When a Si dangling bond (backed by three Si, a centre of the Pb family) near the interface of SiO2 on Si(001) (model 3) (0.9 Å into the Si from interface 1, total charge 0, reaction: Si-H + NH3 → Si-NH2 + H2) is calculated with r²SCAN+rVV10 (remark: one path at one site in one model; not checked against measurements), the forward barrier is 1.33 eV, the reverse barrier is 1.14 eV and the reaction energy (final less initial state) is 0.19 eV. When an As dangling bond (backed by one As, one Ga and one In) near the interface of Al2O3 on As-terminated In0.5Ga0.5As(001) (1.3 Å into the In0.5Ga0.5As from interface 1, the upper As-terminated (001) face of In0.5Ga0.5As against Al2O3, total charge -1, reaction: As-H + H in a bond of the channel → bare As + H2) is calculated with r2SCAN (remark: one path at one site in one model; an end point may not be fully relaxed; may include a change elsewhere in the stack; the path dips below its start; the reactants have a lower arrangement; not checked against measurements), the forward barrier is 0.49 eV. When an O vacancy near the interface of SiO2 on Si0.75Ge0.25(001) strained to Si (5.7 Å into the amorphous SiO2 from interface 1, total charge 0, reaction: Si-Si + NH3 → Si-NH2 + H-Si) is calculated with HISS (remark: one path at one site in one model; an end point may not be fully relaxed; may include a change elsewhere in the stack; the path dips below its start; not checked against measurements), the forward barrier is 0.87 eV and the reaction energy (final less initial state) is -1.57 eV. We ran HSE06 on a regular Si-O bond near the interface of HfO2/SiO2 on Si(110) (1.0 Å into the amorphous SiO2 from interface 1, the upper (110) face of Si against SiO2, total charge 0, reaction: among the atoms of Si-O + HF, a step that breaks O-H and F-H and forms O-H, Si-F, O-Hf and Si-F) (remark: one path at one site in one model; a more direct path may be much lower; an end point may not be fully relaxed; not checked against measurements) and found that its forward barrier is 0.91 eV and its reverse barrier is 0.42 eV. When a normal As-As bond close to the interface between Al2O3 and the As-terminated GaAs(001) surface (1.0 Å into the GaAs from interface 1, the upper As-terminated (001) face of GaAs against Al2O3, total charge +1, reaction: among the atoms of As-H-As, a step that breaks As-As and As-H and forms As-As and As-H) is calculated with HSE06 (remark: one path at one site in one model; a more direct path may be much lower; not checked against measurements), the forward barrier is 0.95 eV and the reverse barrier is 1.26 eV. We ran HISS on a regular Si–N bond in the interfacial region of Si2N2O on Si(001) (2.2 Å into the amorphous Si2N2O from interface 1, total charge 0, reaction: Si-N + H2 → Si-H + H-N) (remark: one path at one site in one model; the top is that of the reactants' approach, before the bond breaks; not checked against measurements) and found that its forward barrier is 0.90 eV and its reverse barrier is 1.93 eV. When a regular Si-N bond near the interface of Si3N4 on Si(001) (0.5 Å into the Si from interface 1, total charge 0, reaction: among the atoms of Si-N + HF, a step that breaks F-H and forms Si-F and N-H) is calculated with r²SCAN+rVV10 (remark: one path at one site in one model; a more direct path may be much lower; not checked against measurements), the forward barrier is 0.56 eV and the reverse barrier is 0.69 eV. When a Si dangling bond (backed by two Si and one Ge) near the interface of SiO2 on Si0.5Ge0.5(001) strained to Si (0.8 Å into the Si0.5Ge0.5 from interface 2, total charge 0, reaction: Si• + NH3 → Si-NH2 + H) is calculated with HSE06 (remark: one path at one site in one model; the bonds that change differ from those named; the released atom ends up bonded, not free; not checked against measurements), the forward barrier is 1.74 eV, the reverse barrier is 0.90 eV and the reaction energy (final less initial state) is 0.84 eV. We ran HISS on an O vacancy near the interface of SiO2 on the polar faces of GaN (1.1 Å into the amorphous SiO2 from interface 2, the N face, (000-1), of GaN against SiO2, total charge +1, reaction: Si-H-Si → Si-Si + H on a nearby anion) (remark: one path at one site in one model; not checked against measurements) and found that its forward barrier is 2.10 eV, its reverse barrier is 2.33 eV and its reaction energy (final less initial state) is -0.24 eV. When an O vacancy near the interface of nitrided SiO2 on the polar faces of 4H-SiC (5.6 Å into the amorphous SiO2 from interface 1, the Si face, (0001), of 4H-SiC against nitrided SiO2, total charge +1, reaction: Si-H-Si → Si-Si + H on a nearby anion) is calculated with HSE06 (remark: one path at one site in one model; not checked against measurements), the forward barrier is 2.54 eV, the reverse barrier is 2.06 eV and the reaction energy (final less initial state) is 0.47 eV. We ran r²SCAN+rVV10 on a regular Hf-O bond near the interface of an orthorhombic Hf0.5Zr0.5O2(100) film on amorphous SiO2 (0.2 Å into the orthorhombic Hf0.5Zr0.5O2 from interface 1, total charge 0, reaction: among the atoms of Hf-O + HF, a step that breaks Zr-O, Hf-O, Hf-O, Hf-O, Si-O and F-H and forms Zr-O, Hf-O, Hf-O, Si-F and O-H) (remark: one path at one site in one model; a more direct path may be much lower; an end point may not be fully relaxed; not checked against measurements) and found that its forward barrier is 1.49 eV. We ran HSE06 on a Ge dangling bond (backed by two O and one Ge) near the interface of GeO2 on Ge(001) (model 2) (1.1 Å into the amorphous GeO2 from interface 1, total charge 0, reaction: Ge• + HCl → Ge-Cl + H) (remark: one path at one site in one model; the released atom ends up bonded, not free; may include a change elsewhere in the stack; the start is hardly a minimum; not checked against measurements) and found that its forward barrier is 0.02 eV. We ran HISS on three-coordinated Si defect (2 × Si, 1 × O neighbors) near the interface of Si(001) with Al2O3 (0.6 Å into the Si from interface 1, the upper (001) face of Si against Al2O3, total charge 0, reaction: Si-H → bare Si + H on a nearby anion) (remark: one path at one site in one model; the same calculation in HSE06 missed its lab check) and found that its forward barrier is 2.19 eV. When near-interfacial oxygen vacancy in the Al2SiO5/GaN(0001) system (1.1 Å into the amorphous Al2SiO5 from interface 2, the N face, (000-1), of GaN against Al2SiO5, total charge 0, reaction: among the atoms of the O vacancy + H2, a step that breaks Al-Si and H-H and forms Al-H, Al-H, Al-H, O-Si and Si-H) is calculated with HSE06 (remark: one path at one site in one model; a more direct path may be much lower; not checked against measurements), the forward barrier is 1.89 eV and the reverse barrier is 2.10 eV. We ran r2SCAN on V_O defect in the interface region of a-HfO2 on a-SiO2, interface model 2 (5.4 Å into the amorphous HfO2 from interface 1, total charge 0, reaction: among the atoms of the O vacancy + H2, a step that breaks Hf-H, Hf-H, Hf-H and Hf-O and forms Hf-H, Hf-H, Hf-O, Hf-H and Hf-O) (remark: one path at one site in one model; a more direct path may be much lower; not checked against measurements) and found that its forward barrier is 1.15 eV and its reverse barrier is 1.16 eV.